Calculated properties

Q: What does PET-MAD, in a cluster expansion on structures that the potential relaxed and DFT didn't give for ordered W<sub>0.5</sub>Mo<sub>0.5</sub>O<sub>3</sub> (P-1) (pair: Mo W) (remark: not scaled to DFT)?
A: The antisite defect fraction x<sub>AS</sub>(1000 K) from a DFT-scaled MLFF cluster expansion is 50 % and the DFT-scaled ordering energy (ML potential cluster expansion) is -4 meV/atom.